Simulation summary

| Compound | Space group | Method | Remark | Enthalpy of mixing ΔH_mix from the Cmcm end members Ni3Sn2In and Ni3Sn2Bi [meV per atom] |
|---|---|---|---|---|
| BiInSn4Ni6 | Amm2 | PBEsol | doubtful | -3.034 |